Simulation summary

Compound, Space group, System, Theory, Remark, A(¹¹⁹Sn) principal value (smallest in magnitude) [MHz], Intermediate-magnitude principal value of the ¹¹⁹Sn hyperfine tensor [MHz], tin-119 hyperfine tensor eigenvalue with the largest absolute value [MHz]
rutile SnO₂, No. 136, "copper atom occupying a tin lattice site (Cu_Sn), charge 0, spin 3/2, about C2v symmetry, nucleus: Sn with 6 O at 2.05 to 2.08 Å, 3.69 Å from the atom with the most spin, mean of 4 alike", DFT-HSE06, the ground state is unsure; the isotropic part lacks core polarization, 13.8, 18.3, 18.9